compound & theory & remark & surface reaction energy ΔE, each adsorbate in its own cell [eV] \\
\hline
the reaction PF2* → PF* + F* on Rh(100) & rev-vdW-DF2 & not checked against measurements & -0.61 \\